Computed values

An O atom (bonded to 1 Ga and 3 Zn; 3.24 Å from the defect) at an O vacancy holding two H (charge +2; as one H on metal and a hydroxyl; the missing O was bonded to 3 In and 1 Zn; nearest metals In at 2.0 Å, In at 2.3 Å, In at 2.4 Å, Zn at 2.4 Å and Zn at 3.0 Å) in amorphous InGaZnO$_{4}$ (a-InGaZnO$_{4}$) was studied in DFT (r2SCAN) (remark: not checked against measurements; a learned potential made the glass; without the cell's charged background, about 0.2 eV higher per unit of positive charge; with the core hole its sign may differ), where its O 1s binding energy shift without final-state effects, relative to the O average in the defect-free film equals 0.51 eV and its O 1s binding energy shift in the initial-state approximation, relative to the same atom without the defect equals 0.07 eV.